Simulation summary

Ga2 In6 O8 Pt1(1 1 1) surface (Fm3̄m), outermost layer 3 O, subsurface In₃Ga | DFT (r2SCAN) | tensile surface stress averaged over directions 1.6 N/m